First-principles data

| formula | space group | case | theory | specific surface energy [J m-2] |
|---|---|---|---|---|
| anticotunnite sodium sulfide | - | (001) slab, 8.3 Å film | DFT-PBEsol | 0.40 |
| PdNiGe2 | Pmn21 | (010) surface, 11.2 Å film | DFT-PBE | 1.41 |
| HfTa4C5 | C2/m | (100) surface, 4.6 Å film | PET-MAD-S 1.6 (machine-learned potential) | 3.97 |
| trigonal TiGeCSi | P3m1 | (11-20) slab, 3.6 Å film | MACE-MPA-0 (machine-learned potential) | 1.26 |